Computed values

Calculations on the recoil ejection of SiCl from the surface of α-cristobalite SiO2(101) with 4.9 × 10¹⁴ Cl atoms/cm² (SiCl launched as a whole with 39.05 eV along the outward normal, its Si having 3 bonds to surface O and lying 1.88 Å below the outermost atom, 1.63 nm² surface cell, T = 0 K, single trajectory) with r²SCAN molecular dynamics yield a largest displacement in the slab (as the SiCl comes clear) of 0.72 Å.